Computed values

## wurtzite GaN, Re dopant on a Ga site, charge +3, spin 1/2, about Cs symmetry, nucleus: Ga with 4 N at 1.91 to 2.05 Å, 3.28 Å from the atom with the most spin, mean of 4 alike
HSE results
nuclear quadrupole coupling constant (NQCC) of gallium-69: 39.7 MHz
η: 0.18
net unpaired spin inside the atomic Voronoi polyhedron: 0.011 electrons
s-orbital spin population in the atom's PAW sphere: 0.003 electrons
p-orbital spin population in the atom's PAW sphere: 0.009 electrons
d-projected spin magnetization within the atom's PAW sphere: 0.001 electrons

## β-Ga₂O₃ (space group C2/m), S dopant on an O site complexed with an In dopant on a Ga site, charge +1, spin 1/2, on the O site with 3 Ga at a mean 1.91 Å and the Ga site with 6 O at a mean 2.00 Å, about C1 symmetry, nucleus: Ga with 4 O at 1.81 to 1.89 Å, 2.88 Å from the atom with the most spin
HSE results
remark: this charge is never the stable one
nuclear quadrupole coupling constant (NQCC) of gallium-69: 19.1 MHz
η: 0.74
net unpaired spin inside the atomic Voronoi polyhedron: -0.005 electrons
s-orbital spin population in the atom's PAW sphere: -0.002 electrons
p-orbital spin population in the atom's PAW sphere: -0.005 electrons
d-projected spin magnetization within the atom's PAW sphere: -0.001 electrons

## InGaZnO₄ (space group P2/m), Ga vacancy complexed with a W dopant on an In site, Ga and Zn ordered in rows, charge -1, spin 1/2, on the In site with 6 O at a mean 2.19 Å, about C1 symmetry, nucleus: Ga with 5 O at 1.85 to 2.15 Å, 3.67 Å from the atom with the most spin
DD-PBE0 on HSE06 geometries results
remark: sensitive to the k-mesh
nuclear quadrupole coupling constant (NQCC) of gallium-69: 18.2 MHz
net unpaired spin inside the atomic Voronoi polyhedron: 0.002 electrons

## 4H-SiC, Ti dopant on a Si site complexed with a Ga dopant on a Si site, 4H polytype, charge 0, spin 1/2, on the hexagonal site of Si and the quasi-cubic site of Si, about Cs symmetry, nucleus: Ga with 4 C at 1.98 to 2.05 Å, part of the defect, 2.02 Å from the atom with the most spin
PBEsol on HSE06 geometries results
remark: probably depends on the cell's size
nuclear quadrupole coupling constant (NQCC) of gallium-69: 14.9 MHz
net unpaired spin inside the atomic Voronoi polyhedron: 0.022 electrons

## wurtzite AlN (space group P63mc), Ga on Al's site next to Zn on Al's site, charge 0, spin 1/2, about Cs symmetry, nucleus: Ga with 4 N at 1.94 to 1.95 Å, part of the defect, 4.9 Å from the atom with the most spin
DD-PBE0 on HSE06 geometries results
nuclear quadrupole coupling constant (NQCC) of gallium-69: 4.00 MHz
net unpaired spin inside the atomic Voronoi polyhedron: 0.003 electrons

## argutite (GeO₂), Ga dopant on a Ge site complexed with an Al dopant on a Ge site, charge 0, spin 1, about Cs symmetry, nucleus: Ga with 6 O at 1.87 to 2.06 Å, part of the defect, 2.06 Å from the atom with the most spin
r2SCAN on HSE06 geometries results
nuclear quadrupole coupling constant (NQCC) of gallium-69: 16.4 MHz
net unpaired spin inside the atomic Voronoi polyhedron: -0.011 electrons

## B1 MgO, H interstitial complexed with a Ga dopant on a Mg site, charge -1, spin 1/2, about C3v symmetry, nucleus: Ga with 1 H at 1.61 Å, part of the defect and with the most spin
PBEsol on HSE06 geometries results
remark: this charge is never the stable one
nuclear quadrupole coupling constant (NQCC) of gallium-69: -45.8 MHz
net unpaired spin inside the atomic Voronoi polyhedron: 0.343 electrons

## α-Al2O3 (space group R-3c), Ga on Al's site next to Zr on Al's site, charge 0, spin 1/2, about C1 symmetry, nucleus: Ga with 6 O at 1.89 to 2.08 Å, part of the defect, 2.85 Å from the atom with the most spin
PBEsol on HSE06 geometries results
remark: this charge is never the stable one
nuclear quadrupole coupling constant (NQCC) of gallium-69: 12.4 MHz
net unpaired spin inside the atomic Voronoi polyhedron: 0.003 electrons